Relaxed structures from a DFT study of MoCp2Cl2 adsorbed on Mo(110) precovered with 11.4 Si per nm²

They can include metastable forms and reference structures, such as a clean host or a free molecule. Learned potentials proposed many of the starting structures, and made any amorphous part.

A slab (C10Cl2H10Mo101Si20), relaxed in rev-vdW-DF2 with the first 50 atoms held:
143
Lattice="13.6343 0 0 -4.5448 12.8545 0 0 0 30" pbc="T T F"
Mo 0 0 6
Mo 2.727 0 6
Mo 5.454 0 6
Mo 8.181 0 6
Mo 10.907 0 6
Mo -0.909 2.571 6
Mo 1.818 2.571 6
Mo 4.545 2.571 6
Mo 7.272 2.571 6
Mo 9.998 2.571 6
Mo -1.818 5.142 6
Mo 0.909 5.142 6
Mo 3.636 5.142 6
Mo 6.363 5.142 6
Mo 9.089 5.142 6
Mo -2.727 7.713 6
Mo 0 7.713 6
Mo 2.727 7.713 6
Mo 5.454 7.713 6
Mo 8.181 7.713 6
Mo -3.636 10.284 6
Mo -0.909 10.284 6
Mo 1.818 10.284 6
Mo 4.545 10.284 6
Mo 7.272 10.284 6
Mo 0.909 1.286 8.226
Mo 3.636 1.286 8.226
Mo 6.363 1.286 8.226
Mo 9.089 1.286 8.226
Mo 11.816 1.286 8.226
Mo 0 3.856 8.226
Mo 2.727 3.856 8.226
Mo 5.454 3.856 8.226
Mo 8.181 3.856 8.226
Mo 10.907 3.856 8.226
Mo -0.909 6.427 8.226
Mo 1.818 6.427 8.226
Mo 4.545 6.427 8.226
Mo 7.272 6.427 8.226
Mo 9.999 6.427 8.226
Mo -1.818 8.998 8.226
Mo 0.909 8.998 8.226
Mo 3.636 8.998 8.226
Mo 6.363 8.998 8.226
Mo 9.089 8.998 8.226
Mo -2.727 11.569 8.226
Mo 0 11.569 8.226
Mo 2.727 11.569 8.226
Mo 5.454 11.569 8.226
Mo 8.181 11.569 8.226
Mo 2.727 0 10.445
Mo 9.989 2.547 10.445
Mo 7.27 2.554 10.448
Mo -1.819 5.143 10.423
Mo 0.911 5.125 10.418
Mo 3.643 5.142 10.446
Mo 6.365 5.135 10.421
Mo 9.092 5.149 10.436
Mo -0.002 7.73 10.418
Mo 2.728 7.711 10.424
Mo 5.451 7.705 10.436
Mo 8.178 7.719 10.421
Mo 10.9 7.712 10.446
Mo 4.554 10.307 10.445
Mo 7.274 10.301 10.448
Mo -0.001 0.002 10.453
Mo 10.919 0.016 10.456
Mo -0.905 2.566 10.478
Mo 1.821 2.56 10.458
Mo 4.535 2.558 10.46
Mo -3.626 10.297 10.46
Mo -0.912 10.294 10.458
Mo 1.814 10.289 10.478
Mo 3.625 12.839 10.456
Mo 0.91 12.853 10.453
Mo 0.882 1.261 12.643
Mo 5.498 3.863 12.621
Mo 8.21 3.874 12.634
Mo 10.904 3.863 12.606
Mo -0.884 6.403 12.592
Mo 7.272 6.427 12.609
Mo 1.793 6.451 12.592
Mo 3.639 8.992 12.606
Mo 6.333 8.981 12.634
Mo 9.045 8.992 12.621
Mo 0.026 11.594 12.643
Mo 3.612 1.266 12.668
Mo 6.341 1.256 12.665
Mo 9.05 1.256 12.652
Mo 11.799 1.292 12.721
Mo 0.021 3.881 12.655
Mo 2.738 3.882 12.679
Mo 4.553 6.418 12.688
Mo 9.99 6.436 12.688
Mo -1.829 8.973 12.678
Mo 0.888 8.973 12.655
Mo -2.703 11.588 12.668
Mo 2.744 11.563 12.721
Mo 5.493 11.599 12.652
Mo 8.202 11.598 12.665
Si 1.962 2.368 14.622
Si -1.41 4.948 14.645
Si 2.318 7.907 14.646
Si -1.054 10.487 14.622
Si 4.743 2.331 14.675
Si -0.603 2.398 14.711
Si 7.432 2.38 14.654
Si 10.095 2.367 14.661
Si 1.512 10.457 14.711
Si 4.448 10.488 14.661
Si 7.11 10.475 14.654
Si 9.8 10.523 14.675
Si 7.203 4.998 14.784
Si 2.5 5.361 14.757
Si -1.592 7.493 14.756
Si 7.339 7.857 14.784
Si 4.772 4.758 14.933
Si 9.789 4.77 14.857
Si 4.753 8.085 14.857
Si 9.77 8.097 14.933
Cl 1.344 4.928 16.769
Cl -0.437 7.928 16.77
H -1.09 3.944 17.622
H 11.161 6.217 17.626
H 3.378 6.638 17.63
H 1.995 8.912 17.629
C -1.124 4.651 18.45
C -1.861 5.862 18.451
C 2.764 6.992 18.455
C 2.028 8.203 18.454
Mo 0.452 6.427 18.676
C -0.396 4.552 19.67
C 2.506 6.293 19.669
C -1.603 6.558 19.667
C 1.299 8.3 19.674
H 0.215 3.711 19.983
H 2.963 5.359 19.981
H -2.062 7.492 19.979
H 0.688 9.141 19.988
C -0.726 5.72 20.443
C 1.628 7.13 20.445
H -0.445 5.892 21.475
H 1.345 6.958 21.477

A slab (C10Cl2H10Mo101Si20), relaxed in rev-vdW-DF2 with the first 50 atoms held:
143
Lattice="13.6343 0 0 -4.5448 12.8545 0 0 0 30" pbc="T T F"
Mo 0 0 6
Mo 2.727 0 6
Mo 5.454 0 6
Mo 8.181 0 6
Mo 10.907 0 6
Mo -0.909 2.571 6
Mo 1.818 2.571 6
Mo 4.545 2.571 6
Mo 7.272 2.571 6
Mo 9.998 2.571 6
Mo -1.818 5.142 6
Mo 0.909 5.142 6
Mo 3.636 5.142 6
Mo 6.363 5.142 6
Mo 9.089 5.142 6
Mo -2.727 7.713 6
Mo 0 7.713 6
Mo 2.727 7.713 6
Mo 5.454 7.713 6
Mo 8.181 7.713 6
Mo -3.636 10.284 6
Mo -0.909 10.284 6
Mo 1.818 10.284 6
Mo 4.545 10.284 6
Mo 7.272 10.284 6
Mo 0.909 1.286 8.226
Mo 3.636 1.286 8.226
Mo 6.363 1.286 8.226
Mo 9.089 1.286 8.226
Mo 11.816 1.286 8.226
Mo 0 3.856 8.226
Mo 2.727 3.856 8.226
Mo 5.454 3.856 8.226
Mo 8.181 3.856 8.226
Mo 10.907 3.856 8.226
Mo -0.909 6.427 8.226
Mo 1.818 6.427 8.226
Mo 4.545 6.427 8.226
Mo 7.272 6.427 8.226
Mo 9.999 6.427 8.226
Mo -1.818 8.998 8.226
Mo 0.909 8.998 8.226
Mo 3.636 8.998 8.226
Mo 6.363 8.998 8.226
Mo 9.089 8.998 8.226
Mo -2.727 11.569 8.226
Mo 0 11.569 8.226
Mo 2.727 11.569 8.226
Mo 5.454 11.569 8.226
Mo 8.181 11.569 8.226
Mo 7.275 2.548 10.443
Mo 9.993 2.55 10.436
Mo -1.815 5.146 10.429
Mo 0.909 5.13 10.423
Mo 3.645 5.143 10.44
Mo 6.36 5.142 10.415
Mo 9.094 5.144 10.427
Mo -0.007 7.735 10.421
Mo 2.725 7.709 10.438
Mo 5.451 7.711 10.434
Mo 8.177 7.717 10.424
Mo 10.9 7.709 10.438
Mo 4.551 10.297 10.449
Mo 3.634 12.842 10.448
Mo 0.005 0.003 10.46
Mo 2.726 0.006 10.466
Mo 5.451 0.003 10.46
Mo 10.915 0.003 10.45
Mo -0.901 2.564 10.466
Mo 1.824 2.551 10.47
Mo 4.537 2.559 10.458
Mo -3.631 10.308 10.452
Mo -0.905 10.301 10.454
Mo 1.816 10.295 10.469
Mo 7.273 10.299 10.452
Mo 0.026 3.903 12.639
Mo 5.522 3.867 12.593
Mo 8.22 3.88 12.617
Mo 10.929 3.861 12.608
Mo -0.902 6.441 12.629
Mo 7.271 6.423 12.601
Mo 1.798 6.456 12.592
Mo -1.871 8.981 12.635
Mo 3.626 8.993 12.621
Mo 6.328 8.962 12.648
Mo 9.052 8.987 12.615
Mo 0.877 1.27 12.699
Mo 3.649 1.272 12.714
Mo 6.363 1.259 12.652
Mo 9.065 1.257 12.659
Mo 11.782 1.258 12.656
Mo 2.741 3.886 12.665
Mo 4.516 6.393 12.73
Mo 9.993 6.424 12.683
Mo 0.884 8.965 12.678
Mo -2.69 11.588 12.678
Mo 0.036 11.582 12.661
Mo 2.758 11.575 12.685
Mo 5.498 11.586 12.66
Mo 8.203 11.579 12.66
Si 7.472 2.396 14.637
Si -0.839 2.508 14.603
Si 1.994 2.453 14.554
Si -0.935 10.349 14.63
Si 10.151 2.346 14.672
Si 4.88 2.379 14.655
Si -1.329 5.01 14.68
Si 2.708 5.44 14.742
Si 2.272 7.929 14.714
Si 7.607 7.861 14.736
Si 7.16 10.419 14.661
Si 1.636 10.504 14.702
Si 4.451 10.476 14.669
Si 9.828 10.477 14.66
Si 7.411 5.048 14.812
Si 10.164 8.042 14.803
Si 4.793 8.064 14.848
Si 4.986 4.806 14.946
Si 9.906 4.778 14.879
Si -0.95 7.902 14.871
H -1.259 12.842 15.998
H 13.37 0.095 16.192
Cl 1.917 2.832 16.802
C -1.25 12.782 17.085
C 13.425 0.235 17.27
H -2.247 10.834 17.491
H -0.797 2.386 17.556
H 4.403 1.789 17.715
C -1.762 11.723 17.884
C 3.929 0.85 17.994
C 13.083 1.424 18.001
H 9.357 11.041 18.039
C 9.165 12.088 18.252
Mo 1.679 0.821 18.388
C 3.822 0.337 19.314
C -1.464 11.994 19.265
C 13.158 1.156 19.386
C 9.047 12.673 19.565
Cl 2.028 2.674 19.944
H -1.737 11.376 20.115
H 4.154 0.843 20.216
H -0.616 1.886 20.175
H 9.184 12.169 20.517

A slab (C10Cl2H10Mo101Si20, net moment 0.4 μB), relaxed in rev-vdW-DF2 with the first 50 atoms held:
143
Lattice="13.6343 0 0 -4.5448 12.8545 0 0 0 30" pbc="T T F"
Mo 0 0 6
Mo 2.727 0 6
Mo 5.454 0 6
Mo 8.181 0 6
Mo 10.907 0 6
Mo -0.909 2.571 6
Mo 1.818 2.571 6
Mo 4.545 2.571 6
Mo 7.272 2.571 6
Mo 9.998 2.571 6
Mo -1.818 5.142 6
Mo 0.909 5.142 6
Mo 3.636 5.142 6
Mo 6.363 5.142 6
Mo 9.089 5.142 6
Mo -2.727 7.713 6
Mo 0 7.713 6
Mo 2.727 7.713 6
Mo 5.454 7.713 6
Mo 8.181 7.713 6
Mo -3.636 10.284 6
Mo -0.909 10.284 6
Mo 1.818 10.284 6
Mo 4.545 10.284 6
Mo 7.272 10.284 6
Mo 0.909 1.286 8.226
Mo 3.636 1.286 8.226
Mo 6.363 1.286 8.226
Mo 9.089 1.286 8.226
Mo 11.816 1.286 8.226
Mo 0 3.856 8.226
Mo 2.727 3.856 8.226
Mo 5.454 3.856 8.226
Mo 8.181 3.856 8.226
Mo 10.907 3.856 8.226
Mo -0.909 6.427 8.226
Mo 1.818 6.427 8.226
Mo 4.545 6.427 8.226
Mo 7.272 6.427 8.226
Mo 9.999 6.427 8.226
Mo -1.818 8.998 8.226
Mo 0.909 8.998 8.226
Mo 3.636 8.998 8.226
Mo 6.363 8.998 8.226
Mo 9.089 8.998 8.226
Mo -2.727 11.569 8.226
Mo 0 11.569 8.226
Mo 2.727 11.569 8.226
Mo 5.454 11.569 8.226
Mo 8.181 11.569 8.226
Mo 4.544 2.546 10.449
Mo 7.274 2.55 10.45
Mo 9.994 2.551 10.446
Mo -1.813 5.148 10.438
Mo 0.913 5.133 10.43
Mo 3.642 5.147 10.436
Mo 6.365 5.138 10.422
Mo 9.095 5.142 10.438
Mo -0.002 7.721 10.43
Mo 2.724 7.707 10.436
Mo 5.451 7.712 10.435
Mo 8.178 7.716 10.419
Mo 10.9 7.707 10.434
Mo -3.635 10.308 10.448
Mo 4.55 10.307 10.443
Mo 7.269 10.307 10.447
Mo -0.001 0.002 10.458
Mo 2.727 -0.001 10.458
Mo 10.91 0.01 10.457
Mo 1.818 2.55 10.453
Mo -0.906 2.56 10.465
Mo -0.91 10.305 10.454
Mo 1.814 10.294 10.467
Mo 3.632 12.846 10.459
Mo 0.909 12.852 10.462
Mo 0.034 3.892 12.646
Mo 2.778 3.872 12.629
Mo 5.496 3.866 12.605
Mo 8.216 3.879 12.637
Mo 10.929 3.865 12.611
Mo -0.899 6.441 12.648
Mo 7.273 6.428 12.617
Mo -1.872 8.978 12.627
Mo 0.878 8.965 12.64
Mo 3.623 8.995 12.601
Mo 6.326 8.977 12.634
Mo 9.04 8.989 12.6
Mo 0.88 1.274 12.664
Mo 3.606 1.264 12.673
Mo 6.336 1.257 12.662
Mo 9.052 1.264 12.665
Mo 11.788 1.278 12.685
Mo 1.81 6.417 12.651
Mo 4.551 6.425 12.684
Mo 9.995 6.432 12.686
Mo -2.7 11.585 12.677
Mo 0.025 11.574 12.671
Mo 2.753 11.578 12.691
Mo 5.491 11.596 12.662
Mo 8.204 11.598 12.656
Si 1.904 2.462 14.648
Si 7.141 10.44 14.646
Si -0.739 2.437 14.674
Si 4.743 2.352 14.659
Si 7.389 2.431 14.65
Si 10.103 2.412 14.662
Si -1.331 4.929 14.693
Si 2.281 7.93 14.663
Si -0.986 10.354 14.652
Si 1.645 10.4 14.678
Si 4.442 10.45 14.658
Si 9.778 10.512 14.658
Si 4.449 4.788 14.814
Si 7.009 4.961 14.752
Si 7.474 7.901 14.768
Si 10.016 8.075 14.826
Si 9.822 4.833 14.852
Si 1.947 4.919 14.869
Si -1.155 7.894 14.877
Si 4.733 8.032 14.854
H 0.674 6.702 16.861
H 0.372 4.431 17.57
H -1.619 6.252 17.74
C 1.166 7.166 17.711
H 2.986 5.864 18.011
H -0.186 8.909 18.179
C 2.388 6.721 18.316
C 0.708 8.332 18.405
C -0.142 4.727 18.485
C -1.2 5.692 18.574
C 2.71 7.663 19.336
C 1.692 8.638 19.392
C 0.134 4.248 19.784
Mo 0.654 6.518 19.821
C -1.58 5.805 19.927
H 3.553 7.594 20.014
H 0.9 3.529 20.055
H 1.627 9.438 20.122
H 11.306 6.48 20.329
C -0.736 4.937 20.692
Cl 2.177 5.7 21.511
Cl -0.201 7.928 21.587
H -0.74 4.834 21.772

A slab (C10Cl2H10Mo101Si20), relaxed in rev-vdW-DF2 with the first 50 atoms held:
143
Lattice="13.6343 0 0 -4.5448 12.8545 0 0 0 30" pbc="T T F"
Mo 0 0 6
Mo 2.727 0 6
Mo 5.454 0 6
Mo 8.181 0 6
Mo 10.907 0 6
Mo -0.909 2.571 6
Mo 1.818 2.571 6
Mo 4.545 2.571 6
Mo 7.272 2.571 6
Mo 9.998 2.571 6
Mo -1.818 5.142 6
Mo 0.909 5.142 6
Mo 3.636 5.142 6
Mo 6.363 5.142 6
Mo 9.089 5.142 6
Mo -2.727 7.713 6
Mo 0 7.713 6
Mo 2.727 7.713 6
Mo 5.454 7.713 6
Mo 8.181 7.713 6
Mo -3.636 10.284 6
Mo -0.909 10.284 6
Mo 1.818 10.284 6
Mo 4.545 10.284 6
Mo 7.272 10.284 6
Mo 0.909 1.286 8.226
Mo 3.636 1.286 8.226
Mo 6.363 1.286 8.226
Mo 9.089 1.286 8.226
Mo 11.816 1.286 8.226
Mo 0 3.856 8.226
Mo 2.727 3.856 8.226
Mo 5.454 3.856 8.226
Mo 8.181 3.856 8.226
Mo 10.907 3.856 8.226
Mo -0.909 6.427 8.226
Mo 1.818 6.427 8.226
Mo 4.545 6.427 8.226
Mo 7.272 6.427 8.226
Mo 9.999 6.427 8.226
Mo -1.818 8.998 8.226
Mo 0.909 8.998 8.226
Mo 3.636 8.998 8.226
Mo 6.363 8.998 8.226
Mo 9.089 8.998 8.226
Mo -2.727 11.569 8.226
Mo 0 11.569 8.226
Mo 2.727 11.569 8.226
Mo 5.454 11.569 8.226
Mo 8.181 11.569 8.226
Mo 10.909 0.014 10.448
Mo 4.54 2.547 10.449
Mo 9.992 2.558 10.449
Mo -1.816 5.144 10.438
Mo 0.915 5.118 10.418
Mo 3.643 5.145 10.437
Mo 6.366 5.139 10.424
Mo 9.092 5.143 10.434
Mo -0.001 7.723 10.42
Mo 2.724 7.708 10.429
Mo 5.451 7.711 10.428
Mo 8.184 7.716 10.416
Mo 10.897 7.711 10.442
Mo 4.55 10.306 10.439
Mo 7.269 10.306 10.442
Mo -0.905 2.557 10.47
Mo 1.815 2.553 10.454
Mo 7.27 2.556 10.454
Mo -3.626 10.296 10.464
Mo -0.914 10.303 10.467
Mo 1.813 10.29 10.464
Mo -1.82 12.849 10.464
Mo -4.54 12.852 10.459
Mo 0.905 12.85 10.466
Mo 3.627 12.853 10.452
Mo 2.778 3.868 12.637
Mo 5.49 3.877 12.607
Mo 8.216 3.892 12.647
Mo 10.923 3.863 12.623
Mo -0.888 6.395 12.589
Mo 1.81 6.408 12.623
Mo 7.273 6.434 12.598
Mo 0.884 8.95 12.635
Mo 3.617 8.992 12.608
Mo 6.321 8.975 12.623
Mo 9.022 8.993 12.599
Mo 8.181 11.595 12.643
Mo 0.878 1.266 12.668
Mo 3.598 1.27 12.67
Mo 6.34 1.278 12.671
Mo 9.047 1.269 12.659
Mo 11.788 1.279 12.682
Mo 0.03 3.884 12.676
Mo 4.547 6.431 12.686
Mo 10.023 6.462 12.73
Mo -1.826 8.968 12.667
Mo -2.727 11.573 12.732
Mo 0.029 11.593 12.676
Mo 2.756 11.594 12.671
Mo 5.478 11.601 12.655
Si -0.967 10.322 14.55
Si 4.678 2.423 14.637
Si 1.7 10.363 14.619
Si 7.079 10.463 14.631
Si -0.717 2.337 14.7
Si 7.394 2.443 14.667
Si 10.104 2.375 14.666
Si 1.891 2.452 14.66
Si -1.325 4.907 14.724
Si 6.92 5 14.725
Si -1.836 7.385 14.724
Si 2.252 7.832 14.663
Si 4.4 10.509 14.668
Si 9.64 10.516 14.677
Si 4.366 4.832 14.811
Si 9.774 4.788 14.848
Si 7.14 7.794 14.811
Si 1.818 4.927 14.86
Si 4.645 8.085 14.884
Si 9.554 8.09 14.965
H 1.119 12.764 15.945
H -1.564 12.765 16.296
Cl -1.167 9.983 16.828
C 5.139 0.11 16.877
C 3.72 0.165 17.053
H 1.503 8.823 17.381
H 3.108 10.94 17.562
C 5.721 0.502 18.125
C 1.58 9.478 18.246
H 6.782 0.667 18.287
C 2.424 10.6 18.339
C 3.438 0.538 18.384
Mo 0.175 11.379 18.475
H 2.446 0.594 18.821
C 4.665 0.721 19.084
C 0.788 9.415 19.432
H 0.011 8.687 19.642
C 2.192 11.219 19.612
Cl -1.852 10.871 19.76
H 2.71 12.093 19.996
H 4.77 1.055 20.113
C 1.185 10.493 20.303
H 0.797 10.694 21.296
